DFT results

Q: What does rev-vdW-DF2 give for triclinic Au2 H8 Sn1 (P-1, no. 2) ([100] axis strained uniaxially by -1.6%) (remark: doubtful: the average over energy may be far from the value at the Fermi level itself, and can even change the other way)?
A: The density of states N(E) averaged over approximately EF ± 0.4 eV is 0.058 states/eV per atom.

Q: What does PBEsol give for orthorhombic Cd1 Fe1 Zn5 (Ama2, no. 40)?
A: The density of states N(E) averaged over approximately EF ± 0.4 eV is 0.499 states/eV per atom, the spin polarization ratio near the Fermi energy is -26.93 % and the maximum local spin moment is 1.284 μ_B.

Task: estimate the PBEsol result for GdMoO4 (I41/amd).
Answer: density of states N(E) averaged over approximately EF ± 0.4 eV 0.584 states/eV per atom, spin polarization ratio near the Fermi energy -67.28 % and maximum local spin moment 6.695 μ_B

Q: What does r2SCAN-L give for tetragonal C1 Co1 Sc1 (P4_2/mmc, no. 131) (ferromagnetically ordered)?
A: The density of states N(E) averaged over approximately EF ± 0.4 eV is 0.554 states/eV per atom and the spin polarization ratio near the Fermi energy is -17.65 %.

Q: What does SOGGA give for orthorhombic Ge1 Nb4 Si3 W2 (Immm, no. 71)?
A: The density of states N(E) averaged over approximately EF ± 0.4 eV is 0.605 states/eV per atom.

Q: What does HSE06 give for monoclinic Nb1 S4 Ti1 (C2/m, no. 12)?
A: The density of states N(E) averaged over approximately EF ± 0.4 eV is 0.255 states/eV per atom.

Task: estimate the PBEsol result for Ag8Al2P (C2/m) (on the lattice of Pd8Al2P).
Answer: density of states N(E) averaged over approximately EF ± 0.4 eV 0.300 states/eV per atom

Q: What does vdW-DF-C09 give for NbW3S4Se4 (Imm2) (+1% uniaxial strain along [001])?
A: The density of states N(E) averaged over approximately EF ± 0.4 eV is 0.303 states/eV per atom.

Q: What does PBEsol+SOC give for EuMg2 (P6/mmm)?
A: The density of states N(E) averaged over approximately EF ± 0.4 eV is 1.916 states/eV per atom, the maximum local spin moment is 6.606 μ_B and the maximum magnitude of the site-projected orbital moment is 0.310 μ_B.

Task: estimate the r2SCAN result for monoclinic Ag1 Ni4 Pd1 Sn8 (C2/m, no. 12) (under biaxial strain of -3% in the (001) plane).
Answer: density of states N(E) averaged over approximately EF ± 0.4 eV 0.323 states/eV per atom and mean in-plane stress σ∥ (positive = tensile) -5.386 GPa

Q: What does WC give for tetragonal Al6 Co1 Cu1 Pt4 (I4/mmm, no. 139)?
A: The density of states N(E) averaged over approximately EF ± 0.4 eV is 0.357 states/eV per atom.

Q: What does r2SCAN give for monoclinic C3 Si2 V1 (Cm, no. 8)?
A: The density of states N(E) averaged over approximately EF ± 0.4 eV is 0.297 states/eV per atom, the spin polarization ratio near the Fermi energy is 83.97 %, the maximum local spin moment is 1.058 μ_B and the energy measured from that of the Cmc21 ordering with an unlike-pair fraction of 44% is 13.80 meV/atom.

Task: estimate the HSE06 result for monoclinic As2 La6 P3 Te1 (C2/m, no. 12).
Answer: density of states N(E) averaged over approximately EF ± 0.4 eV 0.196 states/eV per atom

Q: What does HSE06 give for hexagonal Cu1 La1 Sb1 (P6_3/mmc, no. 194) (fixed LaAuSb cell)?
A: The density of states N(E) averaged over approximately EF ± 0.4 eV is 0.097 states/eV per atom.

Q: What does r2SCAN+rVV10 give for Pt2S2SeTe (P1) (Cm order with 54% unlike pairs)?
A: The density of states N(E) averaged over approximately EF ± 0.4 eV is 0.254 states/eV per atom.

Task: estimate the PBEsol result for Nb2Ni2GeSi (Pmc21).
Answer: density of states N(E) averaged over approximately EF ± 0.4 eV 0.617 states/eV per atom